Calculated properties

We ran r2SCAN+D4 on B$_4$P$_3$Bi (space group I$\bar{4}$2m) and found that its hole effective mass m$_h$* harmonically averaged over directions is 0.257 mₑ.